Computed values

rev-vdW-DF2 on r2SCAN+rVV10 geometries predicts that one triplet O2 molecule in non-crystalline SiO2 of normal mass density from a bond-switching simulation (at the bottleneck of one simulation cell, in a ring of 9 Si and 9 O, centered 1.98 Å from the nearest atom of the unperturbed glass, shortest O–O contact 2.49 Å) (remark: the same calculation in r2SCAN+rVV10 missed its lab check on average over such films; the glass is a bond-switching model; the search can miss sites where the gas takes an electron or reacts) has a permeation barrier (highest point on the lowest-barrier path through the glass, relative to the free gas) of 0.82 eV and an activation energy for diffusion, from the most stable site to the top of the easiest path through the glass of 1.06 eV.